Computed values

compound; symmetry; system; theory; remark; result
SO2; Aea2, no. 41; +1% uniaxial deformation along [010]; r2SCAN+D3(BJ); -; "harmonic mean of the directional hole effective masses 1.872 m_e; strain energy per atom -0.033 meV/atom; axial stress under uniaxial loading (tensile positive) 0.176 GPa"
Mg5SSe4; Immm, no. 71; -; PBEsol; -; "harmonic mean of the directional hole effective masses 0.565 m_e; Hill shear modulus 46.21 GPa; isotropic Young's modulus in the Voigt–Reuss–Hill (VRH) scheme 112.9 GPa; ν_VRH 0.222; polycrystalline longitudinal elastic wave velocity v_l 5.707 km s⁻¹"
Cs2SiS3; C2/m; +2% uniaxial strain along [100]; r²SCAN; doubtful; harmonic mean of the directional hole effective masses 2.260 m_e
C6H14N4O6; P21/c; -; r2SCAN+D3(BJ); doubtful; harmonic mean of the directional hole effective masses 5.531 m_e
Tl2MnSiS4; I-42m, no. 121; -; PBEsol; doubtful; harmonic mean of the directional hole effective masses 1.930 m_e
LuSF; R-3m, no. 166; -; r²SCAN; -; harmonic mean of the directional hole effective masses 0.550 m_e
moganite (SiO2); C2/c, no. 15; +3% [010]/[001] shear strain; r²SCAN; doubtful; harmonic mean of the directional hole effective masses 3.121 m_e
MgCd2Te3; C2, no. 5; +1.5% [100]/[010] shear strain; PBEsol; doubtful; harmonic mean of the directional hole effective masses 0.370 m_e